With PBEsol, we obtain for ZnCl2 (zinc(II) chloride) (Pnnm) a lowest ω_opt(Γ) (< 0 if imaginary) of 14.12 cm^-1, a mean high-frequency relative permittivity of 4.107 and a long-wavelength index of refraction (isotropic average) of 2.027. In experiments on ZnCl2 (α, I-42d), the refractive index is 1.687 (at 589 nm, lower of two principal indices).